Computed values

Crystal  Case  Functional  Remark  Adiabatic electron affinity E$_{ea}$ [eV]  VDE (anion) [eV]
gaseous ZnEt(OMe)  name: ethyl(methoxo)zinc  ωB97M-V//ωB97X-D3(BJ)  not checked against measurements; the ion is at best metastable  -0.13  0.71
gaseous Ti(NH2)(NMe2)2  name: amidobis(dimethylamido)titanium  B2GP-PLYP-D3(BJ)//ωB97X-D3(BJ)  not checked against measurements; a ground state's spin is unsure; the ion is at best metastable  -0.08  0.42